Computed values

formula	space group	case	functional	result
monoclinic MnPd$_{10}$	C2/m, No. 12	(001) surface, 11.8 Å thin film	DFT-r2SCAN	⟨d$_{NN}$⟩ 2.696 Å; film thickness measured between the outermost atomic centers 11.07 Å; minimum distance between any two atoms 2.613 Å
Cu7Zn	Fm-3m	Ga substituting for Zn, 1 in 4	DFT-PBEsol	energy of substitution -0.20 eV